DFT results

Task: estimate the r²SCAN result for HfO₂ (polar orthorhombic Pca2₁) doped with Cr on 12.5% of the cation sublattice and charge-balanced by vacancies on 3.12% of O sites (stress-free, one quasi-random Hf28Cr4O62 cell) (remark: not checked against measurements).
Answer: average ion-clamped dielectric constant ε_∞ 4.80

Q: What does GGA-PBEsol give for ZrO₂ with the monoclinic P21/c structure, Ca acceptors on 3.12% of the cation sublattice, O-site vacancies (1.56%) providing charge compensation (stress-free, one quasi-random Zr31CaO63 cell) (remark: not checked against measurements)?
A: The average ion-clamped dielectric constant ε_∞ is 5.22.

Task: estimate the GGA-PBEsol result for polar orthorhombic (Pca21) ZrO2 with La on 3.12% of the cation sites and Cl on 1.56% of the anion sites (stress-free, one quasi-random Zr31LaO63Cl cell) (remark: not checked against measurements).
Answer: average ion-clamped dielectric constant ε_∞ 5.54

Q: What does GGA-PBEsol give for Ca-doped tetragonal (P42/nmc) Hf₀.₅Zr₀.₅O₂ with Ca on 3.12% of cation sites and compensating vacancies on 1.56% of O sites (clamped to the polar phase's (111) plane at +1% biaxial strain, in its own lowest orientation, one quasi-random Zr16Hf15CaO63 cell) (remark: not checked against measurements; the tetragonal cell is distorted, and is tetragonal only on average)?
A: The average ion-clamped dielectric constant ε_∞ is 5.28.

Q: What does LDA give for HfO₂ with the monoclinic P21/c structure, Nd acceptors on 18.8% of the cation sublattice, O-site vacancies (4.69%) providing charge compensation (stress-free, one quasi-random Hf26Nd6O61 cell) (remark: not checked against measurements)?
A: The average ion-clamped dielectric constant ε_∞ is 4.85.

Q: What does r2SCAN+rVV10 give for tetragonal (P42/nmc) ZrO2 with Ge on 25% of the cation sites (stress-free, one quasi-random Zr24Ge8O64 cell) (remark: not checked against measurements; the tetragonal cell is distorted, and is tetragonal only on average)?
A: The average ion-clamped dielectric constant ε_∞ is 4.81.

Q: What does LDA give for Y-doped tetragonal (P42/nmc) ZrO₂ with Y on 6.25% of cation sites and compensating vacancies on 1.56% of O sites (clamped to the polar phase's (001) plane at -2% biaxial strain, in its own lowest orientation, one quasi-random Zr30Y2O63 cell) (remark: not checked against measurements)?
A: The average ion-clamped dielectric constant ε_∞ is 5.51.

Q: What does HSE give for polar orthorhombic (Pca21) HfO2 with Sc on 3.12% of the cation sites and Ta on 3.12% of the cation sites (stress-free, one quasi-random Hf30ScTaO64 cell) (remark: not checked against measurements)?
A: The average ion-clamped dielectric constant ε_∞ is 4.44.